Compound  Space group  System  Functional  DOS near EF (about ±0.2 eV) [states/eV per atom]
Nb2Ta3C5  R-3m  uniaxial strain ε = -1% along [11-20]  RPBE  0.323
Ir2PtNiSi4  Pm  -  PBEsol  0.189